Computed values

1T-HfTe2 (under 1.5 GPa pressure) was studied in HSE06+D3(BJ), where its calculated band gap equals 0.00 eV.
Cd2Hg2STe3 (P3m1) was studied in DFT-HSE06, where its calculated band gap equals 0.24 eV.
CaO4Br2 (Ccce) (in the unit cell of SrO4Br2) was studied in DD-RSH-CAM, where its calculated band gap equals 5.68 eV.
Within DFT-HSE06, the Hf-Sc-Ta-Ga compound HfSc3Ta4Ga4 (I4mm) (uniaxial ε_[100] = -4.5%, ε⊥ = 0) is found to have a calculated band gap of 0.00 eV.
Within DFT-HSE06, Mg2SnGeO6 (R3) is found to have a calculated band gap of 5.05 eV.
Within PBE0, Ti2CN4 (P-3m1) is found to have a calculated band gap of 2.61 eV.
Al2Ga2SbAs3 (Pmm2) was studied in DD-RSH-CAM, where its calculated band gap equals 1.24 eV.
Fe2Ga (I4/mcm) was studied in DFT-HSE06, where its calculated band gap equals 0.00 eV.
RbCd4P2Bi (R-3m) was studied in rev-vdW-DF2, where its calculated band gap equals 0.00 eV.
Within DFT-PBEsol, Nb2SiC (P63/mmc) is found to have a calculated band gap of 0.00 eV.
Within DFT-r2SCAN, CsTiO6Cl (P312) (+2.4% isotropic strain within the (0001) plane) is found to have a calculated band gap of 1.51 eV.
Within DFT-HSE06, MgZn2Se2Te (Imm2) is found to have a calculated band gap of 2.21 eV.